Calculated properties

| compound | space group | case | functional | remark | result |
|---|---|---|---|---|---|
| ZnF on the (110) surface of molybdenum | - | - | rev-vdW-DF2 | some starts fell apart, so it may be short-lived | net Bader charge on the adsorbate -0.55 e; work function change on adsorption (one adsorbate per 1.12 nm²) -0.09 eV; highest harmonic wavenumber of the adsorbate 365 cm-1 |
| wurtzite AlN with Er on 41.7% of the cation sites | - | stress-free, one quasi-random Al28Er20N48 cell | HSE06 hybrid DFT | - | longitudinal sound speed along c at open circuit 6.15 km/s |
| wurtzite GaN | - | Si dopant on a Ga site, charge +1, C3v symmetry, local vibrational mode: the 3rd highest of 5, mainly a stretch of N-Si | PBEsol at r2SCAN's lattice | may lie within the host's longitudinal optical band | harmonic wavenumber 742 cm-1 |
| samarium-doped Hf₀.₅Zr₀.₅O₂, monoclinic P21/c polymorph, 6.25% cation-site substitution, 1.56% of O sites vacant as compensation | - | relaxed lattice parameters and positions (zero stress), one Hf₁₅Zr₁₅Sm₂O₆₃ SQS, no configurational averaging | r2SCAN+rVV10 | - | mean static permittivity (at fixed strain) 18.4; lowest principal static permittivity (at fixed strain) 15.5; middle principal static permittivity (at fixed strain) 19.0; highest principal static permittivity (at fixed strain) 20.6 |
| clean Cu(111) surface versus an a-Al₂O₃ surface with 7.2 OH groups per nm² | - | initial uptake of HfCl4 after the inhibitor pyridine (100 Pa; a layer with a one-molecule gap in each cell wherever it stays), under 10 Pa of precursor | transition-state theory on r2SCAN+rVV10 (no better than guessing on published processes) | this method missed its lab check on sticking probabilities; first steps on ideal surfaces, not a film's selectivity; one patch of a glass that a learned potential made; the limits are for a further step that takes 1 s or no time; the slab has a lower form; this approach missed its lab check on selectivity; uptake on Al2O3 may be too high; uptake on Cu(111) is rough | lower limit of log10 of the uptake rate on Cu(111) over that on Al2O3 (150 °C) -7.9; lower limit of log10 of the uptake rate on Cu(111) over that on Al2O3 (250 °C) -9.4; lower limit of log10 of the uptake rate on Cu(111) over that on Al2O3 (350 °C) -7.2; upper limit of log10 of the uptake rate on Cu(111) over that on Al2O3 (150 °C) 0.0; upper limit of log10 of the uptake rate on Cu(111) over that on Al2O3 (250 °C) 0.0; upper limit of log10 of the uptake rate on Cu(111) over that on Al2O3 (350 °C) 0.0 |
| disordered RuO₂/Ru(0001) with 3.8 OH nm⁻², a stand-in for ruthenium's native oxide | - | reaction Ru(tmm)(CO)3 → Ru(tmm)(CO)2* + CO (Ru(tmm)(CO)3 = tricarbonyl(trimethylenemethane)ruthenium) at a full inhibitor layer of acetic acid (bound by AcOH + OH* → C2H3O2* + H2O; 3.8 per nm²), less one molecule per cell,, surface cell area 1.57 nm², p = 10 Pa | transition-state theory on r2SCAN+rVV10 | not checked against measurements; from a constrained structure, not a true saddle; one patch of a glass that a learned potential made; the reference layer relaxed to a lower form; the true top may be higher; with estimated vibrations | Arrhenius activation energy of the reaction from the adsorbed state (250 °C) 1.25 eV; log10 of the prefactor of the reaction from the adsorbed state in s⁻¹ (250 °C) 12.4; log10 of the rate constant of the reaction from the adsorbed state in s⁻¹ (250 °C) 0.4; log10 of the reaction probability per collision (250 °C) -10.5 |
| niobium silicide NbSi₂ | P6₂22 | O atoms randomly occupying interstitial sites, concentration of 3.2 per 100 host sites | DFT (PBEsol) | - | root-mean-square displacement of the atoms from their lattice sites 0.12 Å; largest principal strain against the perfect crystal at equal volume (in any cell, uncertain by up to 2 points) 0.4 %; mean number of Si neighbors of an interstitial 2; mean number of Nb neighbors of an interstitial 0.1 |
| AlN(0001) with θ(NH₂) = 0.75 and θ(NH₃) = 0.25 per top-layer Al atom | - | MoO2Br2 adsorbed, 1.00 nm² supercell | transition-state theory on optB88-vdW//r2SCAN+rVV10 | not checked against measurements; includes a surface proton's move; the polar slab has an unscreened field | log10 of the rate constant of molecular desorption in s⁻¹ (150 °C) 12.1 |
| gas-phase reaction TeH(SH) → TeH + SH | - | - | CCSD(T)//PBE0-D3(BJ) | not checked against measurements; spin-orbit coupling is treated only roughly | bond dissociation enthalpy at 298 K 206.4 kJ/mol |
| bond-breaking step that turns adsorbed Al(C₂H₅)₂Cl into adsorbed Al(C₂H₅)₂ plus chlorine adatom on Al/Rh-terminated RhAl(110) | - | - | r2SCAN+rVV10//rev-vdW-DF2 | the same calculation in rev-vdW-DF2 missed its lab check | activation barrier from the adsorbed reactant 0.32 eV; energy of the transition state relative to the gas-phase reactant -1.74 eV |
| Ti(NH₂)I₄* → Ti(HI)(NH)I₃* on N/Ti-terminated TiN(100) | - | - | rev-vdW-DF2 | this method puts whole depositions too far uphill | reaction energy (each species adsorbed separately) 1.01 eV |
| gaseous TaCl2(OMe)⁻ | - | doublet, anion of: dichloro(methoxo)tantalum | ωB97X-D3(BJ) | - | Hirshfeld charge on the Ta atom -0.03 e; Hirshfeld charge on each Cl atom -0.36 e; Hirshfeld charge on the methoxo ligand -0.26 e; Hirshfeld spin population on the Ta atom 0.89; Hirshfeld spin population on each Cl atom 0.06; Hirshfeld spin population on the methoxo ligand 0.00 |
| zinc selenide ZnSe | F-43m | Sb substituting for Se at the (111) coherent twin boundary, rotational twin, defect charge q = -1 | r2SCAN meta-GGA | - | Bader charge of Sb (on the site nearest the fault plane) -0.51 e; distance from Sb to its nearest atom (on the site nearest the fault plane) 2.505 Å; Bader charge of Sb (far from the fault) -0.51 e; distance from Sb to its nearest atom (far from the fault) 2.504 Å |
| GaF₃(01-12) at its fivefold site | - | reaction Ga* + 3 F* + SiI4(g) → Ga vacancy + GaF2I(g) + SiFI3(g) at a top Ga atom (originally bonded to 5 F), 2.01 nm² surface cell | HSE06-D3(BJ)//r2SCAN+rVV10 | r2SCAN+rVV10 missed its lab check on which materials etch | overall reaction energy per atom removed 3.14 eV |
| product complex for CH₃CH₂OH + Si(OCH₃)(OSiH₃)₃ → CH₃OH + Si(OSiH₃)₃(OCH₂CH₃) in the gas phase | - | singlet; second reactant: a molecular model of a methoxy group; surface modeled: silica | ωB97X-D3(BJ) | - | H-O distance (bond that the reaction breaks) 2.03 Å; H-O Mayer bond order (bond that the reaction breaks) 0.03; Si-O distance (bond that the reaction breaks) 2.97 Å; Si-O Mayer bond order (bond that the reaction breaks) 0.05; H-O distance (bond that the reaction forms) 0.97 Å; H-O Mayer bond order (bond that the reaction forms) 0.94 |
| hafnium zirconium oxide HfZrO₄ | Pc | Zr vacancy, spin magnetic moments of 0 and 1 μB in charge states -2 and -3, respectively, metastable in charge state -3 | HISS | a lower electronic state was found; one charge is never the lowest (negative U); one vibration describes it poorly; the host also self-traps holes; from an extrapolated curve; such barriers missed their lab check, and real ones can be far lower | Marcus capture barrier (hole capture at charge -3) 0.15 eV |
| 4H-SiC(000-1) with single-bilayer steps and hydrogen passivation everywhere but the reaction site | - | reaction H(g) + CH3* → CH4(g) (abstraction by a radical) at a surface Si atom at a step's edge, H* on an Si next to the site, 2.62 nm² cell | r2SCAN+rVV10 | not checked against measurements | reaction energy (from the separated reactants to the separated products) -1.15 eV |
| polar Pca2₁ HfO₂ with cation-site Sc and anion-site F fractions of 3.12% and 1.56% respectively | - | fully relaxed (zero stress), one Hf₃₁ScO₆₃F SQS realization, single ferroelectric domain, Voigt axes 1 ∥ long lattice vector and 3 ∥ P counted from fluorite | DFT-LDA | not checked against measurements | elastic constant C44 95 GPa; elastic constant C55 101 GPa; elastic constant C66 142 GPa |
| amorphous form of InGaZnO₄ | - | Ga atom (bonded to 4 O; 3.22 Å from the defect) at an O vacancy holding one H (charge -1; as H on metal; the missing O was bonded to 1 In, 1 Ga and 1 Zn; nearest metals In at 1.9 Å, Ga at 2.1 Å, Zn at 2.1 Å, Ga at 2.8 Å and Ga at 3.2 Å) | HSE06 on r2SCAN geometries | such values missed their lab check; a learned potential made the glass; it may ionize in a larger cell; metals trap two of the electrons, and in HSE06 such forms are almost never as stable as charge +1 | quadrupole coupling C_Q of ⁷¹Ga -20.8 MHz |
| Σ5 (110)/(7-10)[001] asymmetric tilt grain boundary in bcc W | - | - | RPBE | not checked against measurements | work of separation 4.29 J/m² |
| O interstitial near the amorphous Al₂O₃/amorphous InGa₃Zn₂O₈ interface | - | 0.9 Å into the amorphous InGa3Zn2O8 from interface 2, bonded to 1 Al + 1 In + 1 O at charge +2, bonded to 1 Ga + 1 In + 1 Zn at charge -2 | r2SCAN meta-GGA | one site in one model; one charge is only metastable; the glass itself may hold the carrier; the same calculation in HSE06 missed its lab check | transition level above valence band of amorphous InGa3Zn2O8 (+1/0) -0.11 eV |
| amorphous In-Ga-Zn oxide (In:Ga:Zn = 3:1:2) | - | Zn atom (neighbours O at 1.85, 1.87 and 1.99 Å; nearest metal Zn at 3.10 Å; 1.89 Å from the defect) at an O vacancy (charge +2; the missing O was bonded to 3 In and 1 Zn; nearest metals Zn at 1.9 Å, In at 2.3 Å, In at 2.4 Å, In at 2.6 Å and In at 3.4 Å) | r2SCAN meta-GGA | not checked against measurements; a learned potential made the glass; includes a lasting rearrangement of the glass; without the cell's charged background, about 0.2 eV higher per unit of positive charge; with the core hole its sign may differ | initial-state Zn 1s binding-energy shift (relative to its element's mean in the defect-free film) 0.87 eV; initial-state Zn 1s binding-energy shift (relative to the same atom without the defect) 0.76 eV |
| α-cristobalite SiO₂(101) with a single-silanol density of 4.9 nm⁻² | - | reaction O-AlMe2* + OH → O-AlMe(CH2)* + H2O (hydrogen abstraction by a radical; following O-H* + AlMe3 → O-AlMe2* + CH4; the grafted Al is bonded to one O and one OH of the surface), 1.63 nm² supercell | rev-vdW-DF2//r2SCAN+rVV10 | not checked against measurements | reaction energy (from the separated reactants to the separated products) -0.97 eV; reaction energy (from the separated reactants to the adsorbed products, before desorption) -1.14 eV; desorption energy of the gaseous product 0.17 eV |
| the gas-phase ion-pair formation e⁻ + AlH2Br → AlH2⁺ + Br⁻ + e⁻ | - | - | CCSD(T)//ωB97X-D3(BJ) | not checked against measurements | thermochemical threshold energy at 0 K 8.26 eV |
| surface-fluorinated β-Ga₂O₃(010), 11.6 F nm⁻² | - | ligand transfer F* + SiBr4 → Br* + SiFBr3, which hands Br to a top Ga atom (originally bonded to 3 F and 2 O), 1.37 nm² surface cell | RPBE//r2SCAN+rVV10 | not checked against measurements; the surface is metastable, as it has a lower form | adsorption energy before reaction (negative if bound) 0.63 eV; reaction energy (from the separated reactants to the separated products) -0.75 eV; reaction energy (from the separated reactants to the adsorbed products, before desorption) -0.21 eV; desorption energy of the gaseous product -0.54 eV; reaction energy (from the separated reactants to the separated products, in the surface's lowest form found) -0.85 eV |
| the transition state of the gas-phase reaction Mo(MeCp)(CO)2(NO) + Si(OH)(NH2)3 → Mo(OSi(NH2)3)(CO)2(NO) + MeCpH | - | singlet path; second reactant: a molecular model of a silanol on nitride; surface modeled: silicon nitride; MeCpH: 1-methylcyclopentadiene | ωB97X-D3(BJ) | another of the model's groups binds in the highest saddle, which may lie too low | H-C distance (forming bond) 1.42 Å; H-C Mayer bond order (forming bond) 0.47 |
| organosilicate glass (SiCOH) with one methyl group to each Si (modelled as Si22C22O33H66) | - | one N2 molecule | rev-vdW-DF2 on r2SCAN+rVV10 geometries | not checked against measurements; the glass is a bond-switching model; in some cells what the saddle joins is unconfirmed, or a lower path may be missing, or the top is approximate, as no saddle converged, or the gas only turns or shifts at the saddle, or one of the path's saddles is unconfirmed, so the barrier may be too low | barrier to permeation (highest point of the easiest path through the glass, relative to the free gas, median over 5 cells) 0.27 eV; barrier to diffusion (highest point of the easiest path through the glass, relative to the lowest site, median over 5 cells) 0.45 eV |
| an isolated pair of neutral Be and Tc atoms | - | lowest electronic state found, spin-unrestricted | scalar-relativistic r2SCAN | - | net number of unpaired spins (0.35 Å apart) 1; net number of unpaired spins (0.4 Å apart) 1; net number of unpaired spins (0.45 Å apart) 1; net number of unpaired spins (0.5 Å apart) 1; net number of unpaired spins (0.6 Å apart) 1; net number of unpaired spins (0.7 Å apart) 1 |
| amorphous 10:1:1 indium-gallium-zinc oxide | - | O atom (bonded to 3 In and 1 Ga at 2.00 to 2.39 Å), defect-free, melt-quenched sample 1 | r2SCAN with semicore states | such values missed their lab check; a learned potential made the glass | quadrupole coupling C_Q of ¹⁷O -1.52 MHz |
| bare Ru(0001) surface | - | C atom (bonded to 3 H and Si; one of 3 alike) of intact adsorbed SiMe3Cl, 0.99 nm⁻² coverage | RPBE ΔSCF on r2SCAN+rVV10 geometries | not checked against measurements; at best metastable, as a reacted form is lower | core-level C 1s binding-energy shift (relative to C bonded to 3 H and Si in gaseous SiMe3Cl, after adding the adsorbate-free surface's work function) -0.99 eV |
| amorphous ternary oxide containing indium and zinc in a mole ratio of 1 to 5 | - | Zn atom (bonded to 5 O at 1.96 to 2.20 Å), defect-free, melt-quenched sample 2 | r2SCAN meta-GGA | such values missed their lab check; a learned potential made the glass | quadrupole coupling C_Q of ⁶⁷Zn 17.7 MHz; field-gradient asymmetry η 0.58 |
| sapphire (Al₂O₃) | - | As dopant on an Al site, charge -1, spin 1/2, about C3 symmetry, nucleus: Al with 6 O at 1.87 to 1.98 Å, 3.19 Å from the atom with the most spin | HSE06 hybrid DFT | the isotropic part lacks core polarization | isotropic ²⁷Al hyperfine coupling a -6.67 MHz; axial ²⁷Al hyperfine coupling b (A∥ = a + 2b) 0.96 MHz |